Simulation summary

orthorhombic CsTe in Pbam, #55 | DFT (PBEsol) | ΔEf -0.88 eV atom⁻¹
orthorhombic Y2AlSi3 in Imm2, #44 | PET-OMat-S (machine-learned potential) | ΔEf -0.57 eV atom⁻¹
orthorhombic CdInNO in Pmc21, #26 | DFT (PBEsol) | ΔEf -0.49 eV atom⁻¹
cubic FrCsBaSrF6 in F-43m, #216 | TPSS (remark: doubtful: it includes the strain energy of another functional's geometry) | ΔEf -3.36 eV atom⁻¹
trigonal Pd2Cd3 in P-3m1, #164 | SG4 | ΔEf -0.25 eV atom⁻¹
tetragonal Mg2Sc2Au3Zn in P-4m2, #115 | PET-OMat-S (machine-learned potential) | ΔEf -0.66 eV atom⁻¹
orthorhombic MgNaN in Ama2, #40 | PET-MAD-S 1.6 (machine-learned potential) | ΔEf -0.06 eV atom⁻¹
tetragonal Ga5SbAs4 in I-4, #82 | MACE-MPA-0 (machine-learned potential) | ΔEf -0.30 eV atom⁻¹